According to optB88-vdW, IrNiSi2 in Pmn21 has a ΔHf of -0.5 eV atom⁻¹.